First-principles data

Formula  Symmetry  System  Theory  net magnetization [Bohr magnetons per atom]
Fe2PtNi  Pmmm  +4.5% biaxial strain in the (010) plane  DFT (PBEsol)  1.67
NiCu  Pm-3m  -  DFT (PBEsol)  0.07
Sb<sub>2</sub>Ni<sub>2</sub>Al<sub>2</sub>O<sub>9</sub>  Pbam  -  DFT (r2SCAN)  0.22
A15 V<sub>3</sub>Ga  Pm-3n  in the ferromagnetic phase  DFT (r2SCAN)  0.48
FeCo2Ni3  C2/m  -  DFT (PBE)  1.31
MoVS2Te2  P3m1  -0.75% uniaxial strain along [1-100]  PBE+D3(BJ)  0.12
AgNi  P4/mmm  uniaxially strained by +2.4% along [001], zero transverse strain  DFT (r2SCAN)  0.21
VMo<sub>2</sub>As  I-42m  -  DFT (PBE)  0.00
Ba<sub>2</sub>FeNbO<sub>6</sub>  Fm-3m  -  DFT (PBEsol)  0.49
MnFe<sub>2</sub>Co<sub>2</sub>  Fmmm  -  DFT (PBE)  1.99
MgCuO2  Amm2  -  DFT (PBE)  0.06
GdPt<sub>3</sub>  Pm-3m  -  DFT (PBEsol)  1.76
Gd<sub>2</sub>CuO<sub>4</sub>  I4/mmm  -  DFT (PBEsol)  1.99
Ag<sub>2</sub>CrOF<sub>4</sub>  Cmc2<sub>1</sub>  -  DFT (r2SCAN)  0.25
CuNiO<sub>4</sub>  -  ultrathin sheet, in-plane ε<sub>xx</sub> = ε<sub>yy</sub> = +3%  DFT (LDA)  0.00
TaTiO<sub>4</sub>  Cmmm  -1.5% (100) biaxial strain  WC  0.09